First-principles data

We ran MACE-MPA-0 (machine-learned potential) on Li2BaGeSTeSe2 (space group Cm) and found that its bulk elastic modulus is 28 GPa.
When Fe3CuPtNi7 (space group Pmmm, orthorhombic) is calculated with r²SCAN, the bulk elastic modulus is 208 GPa.
When Ba2EuSb2 (space group P-3m1, trigonal) is calculated with r²SCAN, the bulk elastic modulus is 28 GPa.
When Cs2TeBr6 (space group Fm-3m, cubic) (fixed Cs2TeI6 cell) is calculated with PBEsol, the bulk elastic modulus is 2 GPa.
When AgSc2CSn (space group P4/mmm, tetragonal) is calculated with r²SCAN, the bulk elastic modulus is 103 GPa.
When Zn4S2SeTe (space group Aem2, orthorhombic) is calculated with PET-OMAD-S (machine-learned potential), the bulk elastic modulus is 63 GPa.
When Ca8Rh (space group Fm-3m, cubic) is calculated with PET-OMat-S (machine-learned potential), the bulk elastic modulus is 18 GPa.
When Ca2Cr2O5 (space group P4/mmm, tetragonal) is calculated with MACE-MPA-0 (machine-learned potential) (remark: not the ground state), the bulk elastic modulus is 130 GPa.
When Y5NiSe4 (space group I4/m, tetragonal) is calculated with r²SCAN, the bulk elastic modulus is 72 GPa.
When CoPt2Cu3 (space group Pmmm, orthorhombic) is calculated with PBEsol, the bulk elastic modulus is 212 GPa.
When Ca2Sc3Se6 (space group C2/m, monoclinic) is calculated with PBEsol, the bulk elastic modulus is 56 GPa.
When EuCu2Ga2 (space group P4/nmm) is calculated with MACE-MPA-0 (machine-learned potential), the bulk elastic modulus is 65 GPa.
We ran PET-OMat-S (machine-learned potential) on Sc3Fe2Mn6Ni (space group R-3m) and found that its bulk elastic modulus is 109 GPa.
When SrMg3PbN4 (space group Cm) is calculated with r²SCAN, the bulk elastic modulus is 97 GPa.
When Y3Ru2Al (space group P4/mmm, tetragonal) is calculated with PET-OMat-S (machine-learned potential), the bulk elastic modulus is 84 GPa.
When CdIn2O4 (space group P-42m, tetragonal) is calculated with PBEsol, the bulk elastic modulus is 67 GPa.
When HgSbAs (space group P3m1) is calculated with PBEsol, the bulk elastic modulus is 41 GPa.
We ran PET-OMat-S (machine-learned potential) on Ti6Ga2C (space group Fm-3m, cubic) and found that its bulk elastic modulus is 127 GPa.
We ran MACE-MPA-0 (machine-learned potential) on Ru7Cu (space group Fm-3m, cubic) and found that its bulk elastic modulus is 287 GPa.
When Ti4VN4 (space group I4/m) is calculated with PBEsol, the bulk elastic modulus is 256 GPa.
We ran PBEsol on Sn6AlGa2N3 (space group C2/m, monoclinic) and found that its bulk elastic modulus is 66 GPa.
When ScNiGa (space group P-62m, hexagonal) is calculated with SevenNet-l3i5 (machine-learned potential), the bulk elastic modulus is 105 GPa.
We ran PET-OMAD-S (machine-learned potential) on CoPSe (space group P213, cubic) (fixed CoPS cell) and found that its bulk elastic modulus is 234 GPa.
We ran PET-OMat-S (machine-learned potential) on LaNi4In (space group Cmmm, orthorhombic) and found that its bulk elastic modulus is 117 GPa.